A vacancy of Ga next to a vacancy of P in zinc-blende GaP [F-43m] (charge -3, spin 1/2, about Cs symmetry, nucleus: Ga with 3 P at 2.39 to 2.41 Å, with the most spin) was studied in r2SCAN on HSE06 geometries (remark: the isotropic part lacks core polarization; in a test radical the isotropic part was over 25% off the all-electron value), where its isotropic hf interaction constant a of ⁶⁹Ga equals 2275 MHz and its Ga-69 dipolar hyperfine constant A_dip (A∥ = A_iso + 2A_dip) equals 73.7 MHz.